Simulation summary

With r2SCAN meta-GGA, we obtain for the (001) surface of Pb2SnS3 in Immm (12.4 Å film) a surface energy of 0.25 J/m².
With WC, we obtain for the (11-20) face of AlSbTeZn in R3m (d_slab = 8.7 Å) (remark: doubtful: it includes the strain energy of another functional's geometry) a surface energy of 0.47 J/m².
Calculations on the (11-20) face of GeIO6Rb in P312 (d_slab = 10.1 Å) with r²SCAN+D3(BJ) (remark: doubtful: it includes the strain energy of another functional's geometry) yield a surface energy of 1.04 J/m².
With HSE06 hybrid DFT, we obtain for the (100) face of Al2Ga2Mg in I4/mmm (d_slab = 6.2 Å) (remark: doubtful: it includes the strain energy of another functional's geometry) a surface energy of 0.83 J/m².
With HISS, we obtain for the (10-10) face of Cu5Ni in P-3m1 (d_slab = 8.7 Å) (remark: doubtful: it includes the strain energy of another functional's geometry) a surface energy of 1.37 J/m².
Calculations on the (010) face of AgAu3Sr2 in Cm (d_slab = 9.4 Å) with r2SCAN meta-GGA yield a surface energy of 0.84 J/m².
With r²SCAN+SOC, we obtain for the (110) face of Al4PtRh3 in P4/mmm (d_slab = 8.3 Å) (remark: doubtful: it includes the strain energy of another functional's geometry) a surface energy of 1.84 J/m².
With r2SCAN meta-GGA, we obtain for the (100) face of AuBaSc in P4/nmm (d_slab = 12.0 Å) a surface energy of 0.74 J/m².
With GGA-PBEsol, we obtain for the (110) surface of Ca2MgPAs in Cmc21 (12.2 Å film) a surface energy of 1.12 J/m².
With WC, we obtain for the (001) surface of WPd4 in I4/m (9.6 Å film) (remark: doubtful: it includes the strain energy of another functional's geometry) a surface energy of 2.54 J/m².
Calculations on the (110) surface of Hf3Zr2CN4 in I4/mmm (4.5 Å film) with HSE06 hybrid DFT (remark: doubtful: it includes the strain energy of another functional's geometry) yield a surface energy of 1.70 J/m².
With r2SCAN meta-GGA, we obtain for the (11-20) face of Cl6IrMgRb in P312 (d_slab = 6.3 Å) a surface energy of 0.38 J/m².
Calculations on the (001) face of LaRh4Sn6 in I-42m (d_slab = 14.4 Å) with HSE06 hybrid DFT (remark: doubtful: it includes the strain energy of another functional's geometry) yield a surface energy of 1.16 J/m².
Calculations on the (10-11) face of Mn3Sn2 in R-3m (d_slab = 17.8 Å) with MACE-MPA-0 (machine-learned potential) (remark: not the ground state) yield a surface energy of 0.97 J/m².
With DFT-LDA, we obtain for the (110) surface of MnPd4Al5 in P4/mmm (8.5 Å film) (remark: doubtful: it includes the strain energy of another functional's geometry) a surface energy of 1.76 J/m².
With HISS, we obtain for the (100) face of ordered Mg0.4Cd0.2Zn0.4Se in Imm2 (d_slab = 4.1 Å) (remark: doubtful: it includes the strain energy of another functional's geometry) a surface energy of 0.35 J/m².
With SevenNet-0 (machine-learned potential), we obtain for the (100) face of BaCoSi2 in Pmmn (d_slab = 3.9 Å) a surface energy of 0.84 J/m².
Calculations on the (001) face of MoNb2Ti4 in P-1 (d_slab = 12.1 Å) with PET-OMAD-S (machine-learned potential) yield a surface energy of 2.00 J/m².
Calculations on the (101) face of Al4CuTi5 in P4/mmm (d_slab = 11.1 Å) with DFT-LDA (remark: doubtful: it includes the strain energy of another functional's geometry) yield a surface energy of 2.46 J/m².
Calculations on the (11-20) face of C4SiTi2W in P3m1 (d_slab = 4.8 Å) with r²SCAN+rVV10+SOC (remark: doubtful: it includes the strain energy of another functional's geometry) yield a surface energy of 2.21 J/m².
Calculations on the (100) face of As2CaCu2 in P4/nmm (d_slab = 8.2 Å) with r2SCAN meta-GGA yield a surface energy of 0.82 J/m².
Calculations on the (110) face of AlMgRh2 in P4/mmm (d_slab = 8.5 Å) with SCAN+rVV10 (remark: doubtful: it includes the strain energy of another functional's geometry) yield a surface energy of 2.38 J/m².
Calculations on the (100) face of GeNi3Se4 in I-42m (d_slab = 10.7 Å) with MACE-MPA-0 (machine-learned potential) yield a surface energy of 0.57 J/m².
Calculations on the (10-10) face of AlAu6Ba2Mg in R-3m (d_slab = 7.9 Å) with PET-OMat-S (machine-learned potential) yield a surface energy of 0.57 J/m².
Calculations on the (001) face of CaInNSr in Cmcm (d_slab = 7.4 Å) with r2SCAN meta-GGA yield a surface energy of 0.66 J/m².
With r2SCAN meta-GGA, we obtain for the (100) face of Au2BaMgZn in I-4m2 (d_slab = 8.7 Å) a surface energy of 0.79 J/m².
Calculations on the (101) face of CuSb2U in P4/nmm (d_slab = 7.8 Å) with PBEsol+SOC yield a surface energy of 1.04 J/m².
Calculations on the (0001) face of Ir3V in P63/mmc (d_slab = 6.5 Å) with MACE-MPA-0 (machine-learned potential) yield a surface energy of 2.49 J/m².
Calculations on the (0001) face of Ag3Mg in P63/mmc (d_slab = 7.1 Å) with GGA-PBEsol yield a surface energy of 0.98 J/m².
With HSE06 hybrid DFT, we obtain for the (010) face of AgGaS3Zn in Cm (d_slab = 9.5 Å) a surface energy of 0.35 J/m².
With DFT-LDA, we obtain for the (100) face of AlBaGaTe4 in P4/nbm (d_slab = 12.6 Å) (remark: doubtful: it includes the strain energy of another functional's geometry) a surface energy of 0.34 J/m².
With r²SCAN+SOC, we obtain for the (100) surface of MgHfBi in P4/nmm (10.8 Å film) a surface energy of 1.10 J/m².